Simulation summary

When IrCoLa (Imma) is calculated with WC (remark: doubtful: it includes the strain energy of another functional's geometry), the mixing enthalpy with respect to Fd-3m LaIr2 and Fd-3m LaCo2 is -47.68 meV atom⁻¹. When Ir3CoLa2 (R-3m) is calculated with r2SCAN+rVV10 (remark: doubtful: the cells may be in different spin or electronic states, so their differences needn't come from the stated change), the mixing enthalpy with respect to Fd-3m LaIr2 and Fd-3m LaCo2 is -8.138 meV atom⁻¹.